Calculated properties

## wurtzite HgTe (P63mc)
r2SCAN results
ΔE relative to P42/mnm: -40.07 meV atom⁻¹

## CO₂ (carbon dioxide) (No. 60)
r2SCAN results
remark: doubtful: it includes the strain energy of another functional's geometry
ΔE relative to P42/mnm: 4.39 meV atom⁻¹

## CSe₂ (carbon diselenide) (No. 205)
r2SCAN results
remark: doubtful: it includes the strain energy of another functional's geometry
ΔE relative to P42/mnm: -14.58 meV atom⁻¹

## BeO (Fm-3m)
LDA results
ΔE relative to P42/mnm: 413.2 meV atom⁻¹